Computed values

formula, space group, method, net moment [μB/atom]
Sb2Te, C2/c, r2SCAN+D4, 0.00
CsHgSiTe3, P-1, PBEsol, 0.00
CuSiSe2I, Pmn21, r2SCAN+D4, 0.00
LuY4In3, Cmcm, r2SCAN, 0.00
OsAsTe, P21/c, r2SCAN, 0.00
ZrNI, C2/c, r2SCAN+D4, 0.00
Ba2AlNbO6, Fm-3m, r2SCAN, 0.00
AuAlS2, I-42d, vdW-DF-cx, 0.00
Rb2CaSiO4, I-4, r2SCAN, 0.00
NaNbTe2, R3m, r2SCAN, 0.00
Li4ThGe2, R-3m, r2SCAN+rVV10, 0.00
LiMg2AlO4, Cmmm, r2SCAN, 0.00
B2CN2, Cm, r2SCAN+rVV10, 0.00
TlCl, I41/amd, r2SCAN+rVV10, 0.00
K2(HTeO3)2·H2O, P21, r2SCAN+rVV10, 0.00
LiSbS2, Fdd2, r2SCAN+rVV10, 0.00
WSeS, P-6m2, rev-vdW-DF2, 0.00
SnF2, Fm-3m, r2SCAN, 0.00
Sc2In6SnC, R-3m, r2SCAN, 0.00
Ag2GeO3, P212121, r2SCAN, 0.00
InSi2SCl, P3m1, vdW-DF3-opt2, 0.00
TcSiP, C2/m, r2SCAN, 0.00
Ca2MgN2, Pbcn, r2SCAN, 0.00
Ba3W2O9, R-3c, r2SCAN, 0.00